Relaxed structures from a DFT study of these cases:
- H2 adsorbed on AlN(0001), with NH2 on three in four of the top Al atoms and NH3 on the rest, carrying the product of RuCpEt(CO)2 → Ru(C5H5)Et(CO)* + CO
- the reaction Ru(C5H5)Et(CO)* + H2 → RuH(C5H5)(CO)* + C2H6 on AlN(0001), with NH2 on three in four of the top Al atoms and NH3 on the rest, carrying the product of RuCpEt(CO)2 → Ru(C5H5)Et(CO)* + CO
- the reaction Ru(C5H5)Et(CO)* + H2 → Ru(C5H5)Et(CO)(H2) (which leaves the surface, with the co-reactant's H-H bond parted) on AlN(0001), with NH2 on three in four of the top Al atoms and NH3 on the rest, carrying the product of RuCpEt(CO)2 → Ru(C5H5)Et(CO)* + CO
- the reaction Ru(C5H5)Et(CO)* + H2 → RuHEt(CO)* + CpH on AlN(0001), with NH2 on three in four of the top Al atoms and NH3 on the rest, carrying the product of RuCpEt(CO)2 → Ru(C5H5)Et(CO)* + CO

They can include metastable forms and reference structures, such as a clean host or a free molecule. Learned potentials proposed many of the starting structures, and made any amorphous part.

A slab (Al48C8H48N60ORu), relaxed in r2SCAN+rVV10 with the first 57 atoms held:
166
Lattice="10.7517 0 0 -5.3759 9.3113 0 0 0 32.5" pbc="T T F"
H 1.787 0.009 6
H -0.886 1.552 6
H 1.786 3.095 6
H 7.163 3.113 6
H 4.49 4.656 6
H 1.787 6.216 6
H 7.163 6.199 6
H -0.885 7.759 6
H 1.787 9.303 6
N 7.169 0.002 7.022
N 4.48 1.552 7.023
N 9.854 1.552 7.022
N 1.793 3.106 7.022
N 7.169 3.103 7.022
N -0.896 4.656 7.023
N 4.478 4.656 7.022
N -3.583 6.209 7.023
N 1.793 6.206 7.022
N -0.897 7.76 7.023
N 4.48 7.759 7.023
N -3.583 9.31 7.023
Al 3.621 0.063 7.587
Al 0.896 1.552 7.617
Al 6.199 1.552 7.587
Al 3.62 3.04 7.587
Al -1.755 3.167 7.587
Al 0.823 4.656 7.587
Al 6.272 4.656 7.617
Al -1.755 6.144 7.587
Al 3.62 6.271 7.587
Al 0.896 7.76 7.617
Al 6.199 7.759 7.587
Al 3.621 9.248 7.587
N 3.584 0 9.482
N 8.96 0 9.482
N 0.896 1.552 9.482
N 6.272 1.552 9.482
N -1.792 3.104 9.482
N 3.584 3.104 9.482
N 0.896 4.656 9.482
N 6.272 4.656 9.482
N -1.792 6.208 9.482
N 3.584 6.208 9.482
N -4.48 7.759 9.482
N 0.896 7.759 9.482
Al 1.792 0 10.07
Al 7.168 0 10.07
Al -0.896 1.552 10.07
Al 4.48 1.552 10.07
Al 1.792 3.104 10.07
Al 7.168 3.104 10.07
Al -0.896 4.656 10.07
Al 4.48 4.656 10.07
Al -3.584 6.208 10.07
Al 1.792 6.208 10.07
Al -0.896 7.759 10.07
Al 4.48 7.759 10.07
N 1.796 0.008 11.95
N -0.891 1.55 11.949
N 1.786 3.104 11.948
N 7.169 3.108 11.948
N 4.484 4.651 11.946
N -0.892 7.758 11.947
N 4.477 1.55 11.961
N -0.896 4.657 11.961
N 1.791 6.215 11.951
N 7.167 6.203 11.95
N 4.48 7.759 11.951
N 1.786 9.307 11.953
Al -4.474 7.764 12.549
Al 8.956 0.003 12.56
Al 0.896 1.555 12.581
Al 6.276 1.557 12.562
Al 3.574 3.108 12.563
Al 8.96 3.096 12.567
Al 0.903 4.66 12.564
Al 6.27 4.653 12.578
Al -1.792 6.216 12.564
Al 3.586 6.2 12.557
Al 0.889 7.758 12.588
Al -1.788 9.299 12.571
N 6.272 1.568 14.441
N 3.563 3.103 14.444
N 0.903 4.674 14.446
N 3.598 6.196 14.434
N -4.472 7.771 14.42
N 3.575 9.308 14.439
N 0.896 1.556 14.458
N -1.785 3.095 14.45
N 6.269 4.652 14.454
N -1.793 6.22 14.451
N 0.88 7.757 14.472
N -1.779 9.287 14.461
Al 4.475 1.555 14.967
Al -0.894 4.662 14.97
Al 7.155 6.214 15.048
Al 4.487 7.758 14.965
Al 1.794 0.007 15.06
Al 7.157 0.007 15.062
Al 9.858 1.536 15.091
Al 1.769 3.114 15.088
Al 7.176 3.112 15.086
Al 4.482 4.64 15.078
Al 1.814 6.224 15.07
Al -0.895 7.737 15.131
N 1.87 0.087 16.918
N 7.004 0.072 16.886
N 9.868 1.367 16.932
N 4.408 1.578 16.899
N 1.579 3.152 16.922
N 7.266 3.213 16.934
N 4.513 4.474 16.923
N -0.956 4.656 16.893
N 7.038 6.229 16.891
N 1.915 6.415 16.892
N 4.565 7.732 16.894
N -0.903 7.801 17.097
H 1.025 0.55 17.249
H 3.517 1.148 17.206
H 4.482 2.56 17.205
H -0.191 4.058 17.229
H -1.863 4.247 17.168
H 7.065 5.261 17.206
H 5.402 7.171 17.159
H 3.69 7.32 17.24
H -0.055 8.37 17.228
H 4.663 8.7 17.222
H 5.195 1.04 17.264
H -0.884 5.572 17.348
H -1.655 8.467 17.282
H 7.119 0.944 17.379
H 9.028 1.065 17.405
H 6.404 3.349 17.448
H 3.635 4.296 17.393
H -2.935 6.653 17.385
H 1.089 6.685 17.409
H -3.539 8.488 17.363
H -0.381 2.035 17.5
H 1.841 2.365 17.498
H 7.889 2.611 17.452
H 1.72 3.991 17.466
H 5.044 5.13 17.481
H 2.411 5.755 17.472
H 1.97 8.621 17.453
H 5.671 0.135 18.963
H -4.07 7.755 19.17
C 0.363 5.94 19.448
Ru -0.984 7.138 19.446
H 2.291 7.901 19.388
H 7.35 5.177 19.493
O 1.159 5.094 19.598
H 3.47 2.376 19.776
C 0.335 8.774 19.823
H 3.007 2.951 19.869
C -3.326 7.383 19.858
C -2.964 6.018 20.008
C 1.783 8.468 20.174
H 7.742 0.072 20.349
H 5.258 0.013 20.655
C -2.581 8.176 20.752
H -2.656 9.247 20.861
C -1.945 5.973 21.002
H 1.852 7.864 21.082
H -1.467 5.081 21.381
C -1.692 7.308 21.469
H -1.026 7.589 22.269

A slab (Al48C8H46N60ORu), relaxed in r2SCAN+rVV10 with the first 57 atoms held:
164
Lattice="10.7517 0 0 -5.3759 9.3113 0 0 0 32.5" pbc="T T F"
H 1.787 0.009 6
H -0.886 1.552 6
H 1.786 3.095 6
H 7.163 3.113 6
H 4.49 4.656 6
H 1.787 6.216 6
H 7.163 6.199 6
H -0.885 7.759 6
H 1.787 9.303 6
N 7.169 0.002 7.022
N 4.48 1.552 7.023
N 9.854 1.552 7.022
N 1.793 3.106 7.022
N 7.169 3.103 7.022
N -0.896 4.656 7.023
N 4.478 4.656 7.022
N -3.583 6.209 7.023
N 1.793 6.206 7.022
N -0.897 7.76 7.023
N 4.48 7.759 7.023
N -3.583 9.31 7.023
Al 3.621 0.063 7.587
Al 0.896 1.552 7.617
Al 6.199 1.552 7.587
Al 3.62 3.04 7.587
Al -1.755 3.167 7.587
Al 0.823 4.656 7.587
Al 6.272 4.656 7.617
Al -1.755 6.144 7.587
Al 3.62 6.271 7.587
Al 0.896 7.76 7.617
Al 6.199 7.759 7.587
Al 3.621 9.248 7.587
N 3.584 0 9.482
N 8.96 0 9.482
N 0.896 1.552 9.482
N 6.272 1.552 9.482
N -1.792 3.104 9.482
N 3.584 3.104 9.482
N 0.896 4.656 9.482
N 6.272 4.656 9.482
N -1.792 6.208 9.482
N 3.584 6.208 9.482
N -4.48 7.759 9.482
N 0.896 7.759 9.482
Al 1.792 0 10.07
Al 7.168 0 10.07
Al -0.896 1.552 10.07
Al 4.48 1.552 10.07
Al 1.792 3.104 10.07
Al 7.168 3.104 10.07
Al -0.896 4.656 10.07
Al 4.48 4.656 10.07
Al -3.584 6.208 10.07
Al 1.792 6.208 10.07
Al -0.896 7.759 10.07
Al 4.48 7.759 10.07
N -0.892 1.55 11.949
N 1.786 3.103 11.948
N 7.169 3.108 11.948
N 4.484 4.651 11.947
N -0.892 7.758 11.947
N 1.796 0.008 11.95
N 4.477 1.55 11.961
N -0.896 4.657 11.961
N 1.791 6.215 11.951
N 7.167 6.203 11.95
N 4.48 7.759 11.952
N 1.785 9.307 11.954
Al -4.474 7.764 12.549
Al 8.956 0.003 12.56
Al 0.896 1.555 12.581
Al 6.276 1.557 12.562
Al 3.574 3.108 12.563
Al 8.96 3.096 12.567
Al 0.903 4.66 12.564
Al 6.271 4.652 12.578
Al -1.792 6.216 12.564
Al 3.586 6.2 12.556
Al 0.889 7.758 12.588
Al -1.788 9.299 12.571
N 6.272 1.568 14.442
N 3.563 3.103 14.444
N 0.904 4.673 14.445
N 3.598 6.195 14.434
N -4.472 7.771 14.419
N 3.575 9.307 14.439
N 0.896 1.556 14.459
N -1.785 3.095 14.45
N 6.269 4.652 14.454
N -1.793 6.22 14.451
N 0.88 7.757 14.472
N -1.779 9.287 14.462
Al 4.475 1.554 14.968
Al -0.894 4.661 14.969
Al 7.155 6.214 15.047
Al 4.487 7.758 14.964
Al 1.794 0.007 15.059
Al 7.157 0.007 15.062
Al 9.858 1.536 15.091
Al 1.769 3.114 15.088
Al 7.176 3.112 15.086
Al 4.482 4.64 15.076
Al 1.814 6.223 15.068
Al -0.895 7.737 15.131
N 1.866 0.084 16.918
N 7.003 0.074 16.886
N 9.866 1.366 16.932
N 4.406 1.581 16.9
N 1.582 3.149 16.922
N 7.266 3.212 16.935
N 4.514 4.475 16.922
N -0.953 4.656 16.892
N 7.039 6.229 16.891
N 1.914 6.415 16.89
N 4.562 7.73 16.893
N -0.903 7.801 17.097
H 1.017 0.544 17.246
H 3.515 1.151 17.208
H 4.479 2.564 17.203
H -0.187 4.059 17.227
H -1.859 4.248 17.17
H 7.068 5.26 17.204
H 5.399 7.171 17.16
H 3.686 7.317 17.236
H -0.057 8.372 17.228
H 4.657 8.698 17.223
H 5.192 1.044 17.269
H -0.881 5.572 17.347
H -1.657 8.463 17.285
H 7.116 0.949 17.374
H 9.026 1.066 17.403
H 7.894 2.613 17.45
H 3.634 4.314 17.392
H -2.933 6.653 17.384
H 1.087 6.694 17.403
H -3.543 8.484 17.359
H -0.384 2.036 17.499
H 1.832 2.354 17.493
H 6.407 3.344 17.452
H 1.724 3.982 17.474
H 5.052 5.13 17.474
H 2.4 5.754 17.476
H 1.971 8.626 17.457
H 5.676 0.126 18.966
H -4.059 7.749 19.177
C 0.375 5.933 19.445
Ru -0.976 7.129 19.446
H 2.3 7.893 19.379
H 7.359 5.169 19.484
O 1.174 5.09 19.594
C 0.345 8.763 19.824
C -3.315 7.373 19.862
C -2.954 6.006 20.004
C 1.795 8.458 20.168
H 7.753 0.063 20.342
H 5.272 0 20.658
C -2.568 8.16 20.759
H -2.639 9.23 20.873
C -1.934 5.954 20.996
H 1.868 7.852 21.074
H -1.457 5.061 21.369
C -1.679 7.287 21.47
H -1.012 7.562 22.271

A molecule (C8H12ORu), relaxed in r2SCAN+rVV10:
22
C8H12ORu
Ru -0.131 0.22 -0.809
C -0.881 -1.471 0.531
C -1.549 -1.554 -0.728
C -2.33 -0.378 -0.885
C -2.155 0.435 0.271
C -1.263 -0.243 1.138
H -0.225 -2.215 0.954
H -1.482 -2.37 -1.431
H -2.949 -0.14 -1.736
H -2.62 1.39 0.453
H -0.914 0.125 2.09
C 2.102 0.199 1.344
C 1.338 1.183 0.475
H 2.801 0.733 1.999
H 2.69 -0.501 0.748
H 1.449 -0.393 1.988
H 2.035 1.765 -0.124
H 0.77 1.888 1.084
C 1.36 -0.401 -1.667
O 2.303 -0.796 -2.203
H -0.408 0.785 -2.26
H 0.058 1.738 -1.231
